Within HSE06, Cl on C's site in 3C-SiC (space group F-43m) (3C polytype, charge +2, spin 1/2, about Td symmetry, nucleus: C with 4 Si at 1.86 to 1.89 Å, 4.49 Å from the atom with the most spin, mean of 12 alike) (remark: the cell is far too small for this state) is found to have a principal ¹³C hyperfine value (smallest in size) of 16.3 MHz, a principal ¹³C hyperfine value (middle in size) of 16.3 MHz, a principal ¹³C hyperfine value (largest in size) of 16.4 MHz and a core-polarization part of the isotropic ¹³C hyperfine coupling of 0.45 MHz.

Within HSE06, the point defect O(C) in diamond (C) (charge -1, spin 1/2, about Cs symmetry, nucleus: C with 4 C at 1.53 to 1.55 Å, 2.32 Å from the atom with the most spin, mean of 2 alike) is found to have a principal ¹³C hyperfine value (smallest in size) of 36.2 MHz, a principal ¹³C hyperfine value (middle in size) of 36.6 MHz, a principal ¹³C hyperfine value (largest in size) of 47.3 MHz and a core-polarization part of the isotropic ¹³C hyperfine coupling of -2.89 MHz.